Simulation summary

CoSi2/Si(001) contact with a half-occupied Co interface layer and Sb dopant atoms on interfacial Si sites, 0.84×10¹⁴ per cm² / r2SCAN meta-GGA (remark: the contact is strongly strained; the reference site may not be converged; an idealized interface; this method failed its lab check) / ΔE_seg (bulk Si → interface): -0.78 eV / ΔE_seg (CoSi2 bulk → interface): -1.28 eV
As (0001)/monolayer MoS2 junction / r²SCAN+rVV10 / work of separation without relaxation: 0.276 J m⁻² / interfacial spacing: 3.375 Å / contact work function: 4.258 eV / vacuum level shift on adding the 2D layer: 0.222 eV
film of amorphous Si0.9Y0.1O1.67N0.19 on 3C-SiC / dielectric-dependent PBE0 (remark: a learned potential made the glass; this method failed its lab check) / calculated insulator band gap: 7.878 eV
PdCu/AlAs (001) interface / r2SCAN meta-GGA / energy per unit interface area: -0.06 J m⁻²